r2SCAN+D3(BJ) run on orthorhombic silicon(IV) sulfide (No. 72) finished: strong-absorption edge at α = 10 × 10⁴ cm⁻¹ = 4.457 eV, 589 nm reflectivity = 14.41 %, refractive index at a wavelength of 589 nm = 2.224, extinction coefficient k at 589 nm = 0.000, refractive index at a wavelength of 193 nm = 2.590, extinction coefficient k at 193 nm = 1.247
PBEsol run on Cd4ScAlO7 (No. 194) finished: cell volume per atom = 13.8 Å^3/atom
PBEsol run on SrCuTe2 (No. 63) finished: N(E) within ~0.2 eV of E_F = 0.151 states/eV per atom
HSE06 run on CuAg3Zn2Si2S8 (P1), -1% uniaxial strain along [010] finished: calculated electronic band gap = 2.57 eV
PBEsol run on NbRh2 (No. 227), in the NbCo2 lattice finished: isotropic Poisson ratio (VRH) = 0.338, longitudinal acoustic velocity (polycrystalline average) = 8.379 km s⁻¹, transverse elastic wave velocity in the polycrystal = 4.145 km s⁻¹, Debye temperature (elastic) = 601.3 K
AM05 run on Mg3HfTi2Pt6 (Cmmm) finished: net magnetic moment μ = 0.08 μB/atom
MVS run on MnCo (No. 221) finished: net magnetic moment μ = 2.47 μB/atom
SCAN run on SnSi4 (I-4m2) finished: calculated electronic band gap = 0.43 eV
r2SCAN run on W3Au (No. 223), +1.6% uniaxial deformation along [111], cell otherwise fixed (remark: doubtful) finished: N(E) within ~0.2 eV of E_F = 0.607 states/eV per atom
rev-vdW-DF2 run on molybdenum(VI) sulfide (No. 62) finished: CBM effective mass = 1.08 mₑ
HSE06+D3 run on carbon dioxide-III (No. 64), external pressure of 4 GPa finished: CBM effective mass = 0.94 mₑ
rev-vdW-DF2 run on Sb2STe2 (No. 10), [010] axis strained uniaxially by -1% finished: median photon energy of the optical transitions = 1.522 eV, E_strain = 0.537 meV per atom, uniaxial stress (tension positive) = -0.569 GPa
PBEsol run on pyrite-type MgSe2 finished: calculated electronic band gap = 1.61 eV
PBEsol run on CuAuAgSn2 (No. 156) finished: N(E) within ~0.2 eV of E_F = 0.425 states/eV per atom
r2SCAN run on MnPt4Cu3 (No. 47) finished: heat of formation = -0.33 eV/atom
HSE06 run on Ni3Co3Ga2 (No. 47), +2.4% biaxial strain parallel to (001) (remark: doubtful: the cell isn't fully relaxed) finished: cell volume per atom = 12.0 Å^3/atom